Calculated properties

According to r²SCAN+rVV10, the reaction Ta-O + H2 → Ta-H + H-O of one molecule with one Ta-O bond in Ta₂O₅ in the amorphous state (at one typical 1.95 Å bond of the attacked TaO6 unit, leaving O shared by 2 Ta with a bond angle of 145°, molecule adjacent prior to reaction) (remark: a learned potential made the glass) has an atoms-in-molecules (AIM) charge on the Ta undergoing attack of 3.03 e, a net atomic charge of the leaving O from Bader analysis of -1.15 e, an AIM charge on the attacking hydrogen atom from the reactant molecule of -0.07 e and a transferred-H Bader charge of 0.07 e.